Computed values

Compound, Space group, Case, Functional, Result
TiCrCo2, P4/mmm, "neutral Co vacancy, 32-atom cell", PBEsol, N(E) within ~0.4 eV of E_F 0.788 states/eV per atom; spin polarisation in the vicinity of the Fermi level 50.62 %; net spin magnetisation per cell 29.27 Bohr magnetons; maximum local spin moment 2.228 Bohr magnetons
WRu2Ir intermetallic, "Cmcm, No. 63", -, rev-vdW-DF2, N(E) within ~0.4 eV of E_F 0.688 states/eV per atom
La4SbSe3, "I4/mmm, No. 139", "bismuth dopant on an antimony site, on 1 of 5 sublattice sites", PBEsol, N(E) within ~0.4 eV of E_F 0.566 states/eV per atom
Ba2CuO3 (barium copper oxide), "Immm, No. 71", "nitrogen dopant on an oxygen site (next to 2 Cu), 16.7% N doping", LDA, N(E) within ~0.4 eV of E_F 0.354 states/eV per atom